Computed values

## Ca3SnTe4 (space group P4/mmm), holes
r2SCAN + spin-orbit coupling results
remark: The undoped crystal's own electrons and holes change the coefficient by 10 μV/K or more up to 10¹⁸ per cm³ at 900 K, and the second set's often at heavier doping and lower temperature too. Those values hang on the gap, and on giving electrons and holes the same relaxation time. r2SCAN usually makes a gap too narrow. HSE06 gives these bands a gap of 0.86 eV
peak thermoelectric power factor per relaxation time at 900 K: 28 ×10¹⁰ W/(m K² s)

## Cu<sub>2</sub>CdSnTe<sub>2</sub>S<sub>2</sub> (space group Fmm2), holes
HSE06 + spin-orbit coupling results
peak thermoelectric power factor per relaxation time at 300 K: 12 ×10¹⁰ W/(m K² s)
peak thermoelectric power factor per relaxation time at 600 K: 33 ×10¹⁰ W/(m K² s)
peak thermoelectric power factor per relaxation time at 900 K: 53 ×10¹⁰ W/(m K² s)

## Zr2NiAs2 (space group P63/mmc), electrons
r2SCAN + spin-orbit coupling results
remark: The undoped crystal's own electrons and holes change the coefficient by 10 μV/K or more up to 10²¹ per cm³ at 300 K, up to 10²¹ at 600 K and up to 10²¹ at 900 K, and the second set's often at heavier doping and lower temperature too. Those values hang on the overlap, and on giving electrons and holes the same relaxation time. r2SCAN can close a real gap. HSE06 gives these bands no gap
peak thermoelectric power factor per relaxation time at 300 K: 6.5 ×10¹⁰ W/(m K² s)

## MgS (space group R3m), electrons
HSE06 + spin-orbit coupling results
maximum S²σ/τ at 300 K for abs(S) ≥ 100 μV/K: 2.1 ×10¹⁰ W/(m K² s)
maximum S²σ/τ at 600 K for abs(S) ≥ 100 μV/K: 5.7 ×10¹⁰ W/(m K² s)
maximum S²σ/τ at 900 K for abs(S) ≥ 100 μV/K: 14 ×10¹⁰ W/(m K² s)

## PtSi3P2 (space group P1), electrons
r2SCAN + spin-orbit coupling results
remark: The undoped crystal's own electrons and holes change the coefficient by 10 μV/K or more up to 10¹⁸ per cm³ at 900 K, and the second set's often at heavier doping and lower temperature too. Those values hang on the gap, and on giving electrons and holes the same relaxation time. r2SCAN usually makes a gap too narrow. HSE06 gives these bands a gap of 1.00 eV
peak thermoelectric power factor per relaxation time at 600 K: 44 ×10¹⁰ W/(m K² s)
peak thermoelectric power factor per relaxation time at 900 K: 70 ×10¹⁰ W/(m K² s)

## Y<sub>4</sub>C<sub>7</sub> (space group P2<sub>1</sub>/c), holes
HSE06 + spin-orbit coupling results
peak thermoelectric power factor per relaxation time at 300 K: 5.9 ×10¹⁰ W/(m K² s)
peak thermoelectric power factor per relaxation time at 600 K: 18 ×10¹⁰ W/(m K² s)
peak thermoelectric power factor per relaxation time at 900 K: 31 ×10¹⁰ W/(m K² s)

## Sr3SeS2 (space group P-3m1), holes
HSE06 + spin-orbit coupling results
maximum S²σ/τ at 300 K for abs(S) ≥ 100 μV/K: 4.9 ×10¹⁰ W/(m K² s)

## GeSe<sub>2</sub> (space group Fdd2), holes
HSE06 + spin-orbit coupling results
peak thermoelectric power factor per relaxation time at 600 K: 11 ×10¹⁰ W/(m K² s)
peak thermoelectric power factor per relaxation time at 900 K: 13 ×10¹⁰ W/(m K² s)